We ran DFT (r2SCAN) on Cu2SiSe3 (Cc) and found that its r2SCAN phonon thermal conductivity in the a direction at 300 K from Boltzmann transport theory is 3.37 W/mK, its lattice contribution to the thermal conductivity along b at 300 K (Boltzmann transport, r2SCAN meta-GGA) is 3.49 W/mK, its κph ∥ c (300 K, BTE, r2SCAN) is 3.75 W/mK, its r2SCAN BTE mean free path Λ50 at 50% thermal conductivity accumulation at 300 K is 133.8 nm, its isotopically pure average lattice thermal conductivity at 300 K (r2SCAN, BTE) is 3.49 W/mK and its Γ_4ph/Γ_total of heat-carrying phonons at 300 K (r2SCAN, BTE) is 13.1 %.